Calculated properties

1. ZnNiP2O7 in P-1: r2SCAN+U (remark: without LO-TO splitting) highest-frequency Γ mode without LO–TO splitting 1195 1/cm
2. Cd3SiO5 in P4/nmm: r²SCAN (remark: without LO-TO splitting) highest-frequency Γ mode without LO–TO splitting 952 1/cm
3. silver zinc chromium fluoride (AgZnCrF6) in P-31c: r2SCAN+U (remark: without LO-TO splitting) highest-frequency Γ mode without LO–TO splitting 582 1/cm
4. barium strontium indium oxide (BaSr2In2O6) in I4mm: r²SCAN (remark: has imaginary modes; without LO-TO splitting) highest-frequency Γ mode without LO–TO splitting 616 1/cm
5. thallium chromium molybdenum oxide (TlCrMo2O8) in Pnma: r2SCAN+U (remark: without LO-TO splitting) highest-frequency Γ mode without LO–TO splitting 981 1/cm
6. strontium iridium germanide (SrIr2Ge2) in I4/mmm: r²SCAN (remark: without LO-TO splitting) highest-frequency Γ mode without LO–TO splitting 245 1/cm
7. Mn7C3 in Pnma: r²SCAN (remark: has imaginary modes; without LO-TO splitting) highest-frequency Γ mode without LO–TO splitting 563 1/cm
8. barium lanthanum manganese nitride (BaLa2MnN4) in Cmcm: r²SCAN (remark: has imaginary modes; without LO-TO splitting) highest-frequency Γ mode without LO–TO splitting 693 1/cm
9. cesium sodium hafnium oxide (CsNaHfO3) in Cmcm: r²SCAN (remark: without LO-TO splitting) highest-frequency Γ mode without LO–TO splitting 716 1/cm
10. barium indium tungsten oxide (Ba3In2WO9) in P-3m1: r²SCAN (remark: has imaginary modes; without LO-TO splitting) highest-frequency Γ mode without LO–TO splitting 824 1/cm
11. Sr4Zn6F19 in I23: r²SCAN (remark: without LO-TO splitting) highest-frequency Γ mode without LO–TO splitting 406 1/cm
12. CaGeF6 in R-3: r²SCAN (remark: without LO-TO splitting) highest-frequency Γ mode without LO–TO splitting 649 1/cm